Simulation summary

Compound	Space group	Case	Method	Remark	Result
CdSSe2TeZn3	#8	-	PET-OMAD-S (machine-learned potential)	-	S-wave velocity of the polycrystalline material 2.069 km s⁻¹; θD from elastic constants 238.2 K
LaAl2Sb (lanthanum aluminum antimonide)	#123	-	MS-B86bl	doubtful	avg. Fermi velocity vF 6.075 10⁵ m/s
Ba2SrAs2	P-3m1	-	vdW-DF2	-	frequency of the lowest Γ-point optical mode (negative values denote imaginary frequencies) 65.02 cm-1
GeMg2O6Si	#12	-	PET-MAD-S 1.6 (machine-learned potential)	-	S-wave velocity of the polycrystalline material 4.575 km s⁻¹; θD from elastic constants 740.9 K
Nb4AuZnC2 (niobium gold zinc carbide)	#187	on the lattice of Nb4AuAlC2	PBEsol	-	e-ph resistivity at 300 K (I ∥ ab) 32.01 μΩ cm; e-ph resistivity at 300 K (I ∥ c) 50.78 μΩ cm; electron-phonon mass enhancement parameter λ 0.563; electronic mean free path at T = 300 K 4.755 nm
CdCu2SSnTe3	#8	at 0.5 GPa	HISS+SOC	-	V/N 27 Å^3/atom
GeMoO2	#12	-3% biaxial strain in the (010) plane	PBEsol	-	frequency of the lowest Γ-point optical mode (negative values denote imaginary frequencies) 61.45 cm-1
CsFH	#12	-	HSE06	-	calculated electronic band gap 7.4 eV
O8Se3Te	#40	-3% uniaxial strain along [010], other dimensions held	r²SCAN+D3(BJ)	-	frequency of the lowest Γ-point optical mode (negative values denote imaginary frequencies) 31.45 cm-1
MgSnTe2 (magnesium tin telluride)	#166	at 1 GPa	PBEsol	without LO-TO splitting	highest-frequency Γ mode without LO–TO splitting 251 cm-1
ZrTa3Ge2 (zirconium tantalum germanide)	#107	-	r2SCAN	-	density 12.09 g/cm3; mean NN distance 2.727 Å; lattice parameter a 3.841 Å; unit cell dimension c 14.52 Å; d_avg (Ta site to first-shell neighbours) 2.746 Å
LaAl2Si2 (lanthanum aluminum silicide)	#164	+1% biaxial strain in the (0001) plane	PBEsol	-	calculated electronic band gap 0.0 eV